{"compound": "product complex of the gas-phase ligand exchange Rh(C2H4)2(acac) + GeH4 → RhH(C2H4)2 + GeH3OC(CH3)(CHC(CH3)(O))", "system": "singlet; acac: acetylacetonate", "method": "ωB97X-D3(BJ)", "ΔS(298 K, 1 bar) relative to separated reactants [J/(mol K)]": -140.5, "q_Hirshfeld (first reactant fragment) [e]": -0.16}
{"compound": "product complex of the gas-phase protolysis Cu(P(CH3)3)(acac) + HCl → Cu(P(CH3)3)Cl + Hacac", "system": "singlet; Hacac: acetylacetone (enol), acac: acetylacetonate", "method": "ωB97X-D3(BJ)", "ΔS(298 K, 1 bar) relative to separated reactants [J/(mol K)]": -143.8, "r(O–H) for the extra bond linking the two reactants [Å]": 1.59, "MBO of the extra O–H bond between the two reactants": 0.18, "q_Hirshfeld (first reactant fragment) [e]": 0.33}
{"compound": "gas-phase product complex of the ligand metathesis Pt(acac)2 + BCl3 → Pt(acac)Cl + BCl2OC(CH3)(CHC(CH3)(O))", "system": "singlet; acac: acetylacetonate", "method": "ωB97X-D3(BJ)", "ΔS(298 K, 1 bar) relative to separated reactants [J/(mol K)]": -162.5, "r(Pt–Cl) for the extra bond linking the two reactants [Å]": 2.31, "MBO of the extra Pt–Cl bond between the two reactants": 0.57, "q_Hirshfeld (first reactant fragment) [e]": 0.36}
{"compound": "an intermediate of the gas-phase silylation Rh(acac)(cod) + SiHCl3 → Rh(SiCl3)(cod) + Hacac", "system": "singlet, whose only reacting bonds are the old Rh-O and the new Rh-Si; Hacac: acetylacetone (enol), acac: acetylacetonate, cod: 1,5-cyclooctadiene", "method": "ωB97X-D3(BJ)", "ΔS(298 K, 1 bar) relative to separated reactants [J/(mol K)]": -182.0, "r(Rh–H) for the extra bond linking the two reactants [Å]": 1.54, "MBO of the extra Rh–H bond between the two reactants": 0.81, "q_Hirshfeld (first reactant fragment) [e]": 0.25}
{"compound": "entrance-channel complex of the gas-phase W(CH3O)Br4 + CH3OH → W(CH3O)2Br3 + HBr protolysis", "system": "doublet spin state", "method": "ωB97X-D3(BJ)", "ΔS(298 K, 1 bar) relative to separated reactants [J/(mol K)]": -168.6, "q_Hirshfeld (first reactant fragment) [e]": -0.22, "sum of atomic spin populations over the first reactant": 1.00}
{"compound": "entrance-channel complex of the gas-phase MoO2(CH3O)Br + CH3OH → MoO2(CH3O)2 + HBr protolysis", "system": "multiplicity = 1", "method": "ωB97X-D3(BJ)", "ΔS(298 K, 1 bar) relative to separated reactants [J/(mol K)]": -173.8, "q_Hirshfeld (first reactant fragment) [e]": -0.19}
{"compound": "an intermediate of the gas-phase ligand exchange Ir(acac)(cod) + AlCl3 → Ir(cod)Cl + Al(acac)Cl2", "system": "singlet, with both the old and the new bonds; acac: acetylacetonate, cod: 1,5-cyclooctadiene", "method": "ωB97X-D3(BJ)", "ΔS(298 K, 1 bar) relative to separated reactants [J/(mol K)]": -180.1, "q_Hirshfeld (first reactant fragment) [e]": 0.30}
{"compound": "gas-phase Ti(CH3)Cl3 + OH abstraction product complex before separation into Ti(CH2)Cl3 and H2O", "system": "doublet spin state", "method": "ωB97X-D3(BJ)", "ΔS(298 K, 1 bar) relative to separated reactants [J/(mol K)]": -125.8, "r(Ti–O) for the extra bond linking the two reactants [Å]": 2.29, "MBO of the extra Ti–O bond between the two reactants": 0.34, "q_Hirshfeld (first reactant fragment) [e]": 0.00, "sum of atomic spin populations over the first reactant": 1.00}
{"compound": "intermediate complex on the reactant side of the transition state for the gas-phase insertion SiCl(CH3)3 + GeH2 → CH3GeH2SiCl(CH3)CH3", "system": "multiplicity = 1", "method": "ωB97X-D3(BJ)", "ΔS(298 K, 1 bar) relative to separated reactants [J/(mol K)]": -130.7, "r(Cl–Ge) for the extra bond linking the two reactants [Å]": 2.62, "MBO of the extra Cl–Ge bond between the two reactants": 0.32, "q_Hirshfeld (first reactant fragment) [e]": 0.19}
{"compound": "gas-phase Ga(C2H5)(CH3)2 + Zn(C2H5)2 ligand-exchange product complex before dissociation into Ga(C2H5)2(CH3) and Zn(C2H5)(CH3)", "system": "multiplicity = 1", "method": "ωB97X-D3(BJ)", "ΔS(298 K, 1 bar) relative to separated reactants [J/(mol K)]": -192.9, "q_Hirshfeld (first reactant fragment) [e]": -0.09}
{"compound": "the product complex of the gas-phase abstraction NbH3Cp2 + Cl → NbH2Cp2 + HCl", "system": "doublet", "method": "ωB97X-D3(BJ)", "ΔS(298 K, 1 bar) relative to separated reactants [J/(mol K)]": -97.3, "q_Hirshfeld (first reactant fragment) [e]": 0.19, "sum of atomic spin populations over the first reactant": 0.99}
{"compound": "entrance-channel complex of the gas-phase In(NH2)F2 + NH3 → In(NH2)2F + HF protolysis", "system": "multiplicity = 1", "method": "ωB97X-D3(BJ)", "ΔS(298 K, 1 bar) relative to separated reactants [J/(mol K)]": -136.7, "q_Hirshfeld (first reactant fragment) [e]": -0.29}